Calculated properties

With DFT-r2SCAN, we obtain for CeTm2Co (space group #62) a theoretical density of 8.98 g/cm³, an E_hull (compound itself excluded from the hull) of -37 meV/atom and a total DOS at the Fermi energy of 1.19 per eV per atom.
With DFT-r2SCAN, we obtain for TaNi5 (space group #65) a theoretical density of 11.43 g/cm³, an E_hull (compound itself excluded from the hull) of 28 meV/atom, a cohesive energy (E_coh) of 5.40 eV per atom and a total DOS at the Fermi energy of 0.72 per eV per atom.
With r²SCAN+rVV10, we obtain for silver(III) oxide (space group #43) a theoretical density of 7.16 g/cm³ and a cohesive energy (E_coh) of 3.07 eV per atom. In experiments on it, the density is 7.084 g/cm³.
Calculations on Tm3YBi4 (space group Pm-3m) with DFT-r2SCAN yield a theoretical density of 9.72 g/cm³, an E_hull (compound itself excluded from the hull) of 3 meV/atom and a total DOS at the Fermi energy of 0.10 per eV per atom.
With DFT-r2SCAN, we obtain for CrNb14O15 (space group #47) a theoretical density of 7.13 g/cm³, an E_hull (compound itself excluded from the hull) of 21 meV/atom, a cohesive energy (E_coh) of 6.72 eV per atom and a total DOS at the Fermi energy of 0.32 per eV per atom.
Calculations on LiIrIn2 (space group Fm-3m) with DFT-r2SCAN yield a theoretical density of 10.47 g/cm³, an E_hull (compound itself excluded from the hull) of -18 meV/atom, a cohesive energy (E_coh) of 3.78 eV per atom and a total DOS at the Fermi energy of 0.35 per eV per atom.
With DFT-r2SCAN, we obtain for Hf2Sn (space group P63/mmc) a theoretical density of 12.35 g/cm³, an E_hull (compound itself excluded from the hull) of 65 meV/atom, a cohesive energy (E_coh) of 5.65 eV per atom and a total DOS at the Fermi energy of 0.30 per eV per atom.
Calculations on Hf2GeSeS4 (space group #166) with DFT-r2SCAN yield a theoretical density of 5.59 g/cm³, an E_hull (compound itself excluded from the hull) of 4 meV/atom, a cohesive energy (E_coh) of 5.29 eV per atom and a total DOS at the Fermi energy of 0.10 per eV per atom.
Calculations on MgNb2O4 (space group #60) with DFT-r2SCAN yield a theoretical density of 5.83 g/cm³, an E_hull (compound itself excluded from the hull) of -6 meV/atom and a cohesive energy (E_coh) of 6.45 eV per atom.
With r²SCAN+rVV10, we obtain for Tl4SiCS6 (space group P-1) a theoretical density of 5.83 g/cm³, an E_hull (compound itself excluded from the hull) of 69 meV/atom and a cohesive energy (E_coh) of 3.77 eV per atom.
With DFT-r2SCAN, we obtain for Mg2Fe3Ni9P7 (space group #174) a theoretical density of 6.40 g/cm³, an E_hull (compound itself excluded from the hull) of -35 meV/atom, a cohesive energy (E_coh) of 4.52 eV per atom and a total DOS at the Fermi energy of 0.45 per eV per atom.
With DFT-r2SCAN, we obtain for ScNiAs (space group #62) a theoretical density of 6.52 g/cm³, an E_hull (compound itself excluded from the hull) of -28 meV/atom, a cohesive energy (E_coh) of 4.94 eV per atom and a total DOS at the Fermi energy of 0.05 per eV per atom.